Calculated properties

Within r2SCAN-D4//ωB97X-D3(BJ), the gas-phase dissociative ionization e⁻ + GeMeI3 → GeMeI2 + I⁺ + 2 e⁻ (remark: not checked against measurements) is found to have a thermodynamic threshold energy at 0 K of 12.90 eV.
Within CCSD(T)//ωB97X-D3(BJ), the gas-phase dissociative electron attachment e⁻ + WO2(OMe) → WO2 + OCH3⁻ (remark: not checked against measurements) is found to have a thermodynamic threshold energy at 0 K of 3.30 eV.
the gas-phase ion-pair formation e⁻ + GeH2MeCl → GeH2Me⁺ + Cl⁻ + e⁻ was studied in B2GP-PLYP-D3(BJ)//ωB97X-D3(BJ) (remark: not checked against measurements), where its thermodynamic threshold energy at 0 K equals 7.96 eV.
the gas-phase dissociative ionization e⁻ + RuCpEt(CO)2 → RuCpEt(CO) + CO⁺ + 2 e⁻ was studied in r2SCAN-D4//ωB97X-D3(BJ) (remark: not checked against measurements), where its thermodynamic threshold energy at 0 K equals 15.62 eV.
the gas-phase dissociative electron attachment e⁻ + MoO(NMe2) → Mo(NMe2) + O⁻ was studied in PBE0-D3(BJ)//ωB97X-D3(BJ) (remark: not checked against measurements), where its thermodynamic threshold energy at 0 K equals 5.08 eV.
the gas-phase dissociative ionization e⁻ + GaMe2(NH3) → GaMe(NH3)⁺ + CH3 + 2 e⁻ was studied in B2GP-PLYP-D3(BJ)//ωB97X-D3(BJ) (remark: not checked against measurements), where its thermodynamic threshold energy at 0 K equals 8.21 eV.
Within PBE0-D3(BJ)//ωB97X-D3(BJ), the gas-phase dissociative electron attachment e⁻ + Zr(CF3)Cl3 → ZrCl3⁻ + CF3 (remark: not checked against measurements; a ground state's spin is unsure) is found to have a thermodynamic threshold energy at 0 K of 1.37 eV.
Within CCSD(T)//ωB97X-D3(BJ), the gas-phase dissociative ionization e⁻ + BH3(thf) → BH2(thf) + H⁺ + 2 e⁻ (thf: tetrahydrofuran) (remark: not checked against measurements) is found to have a thermodynamic threshold energy at 0 K of 17.93 eV.